Na2ScPuTe4 (P2/m) by HSE -> calculated band gap 1.53 eV
V3Te4 (P6_3/m) by r2SCAN+rVV10 -> calculated band gap 0.00 eV